Computed values

Pt<sub>2</sub>Ag<sub>2</sub>Zn (I4/mmm, No. 139) by hybrid DFT (HSE06) => formation energy -0.32 eV per atom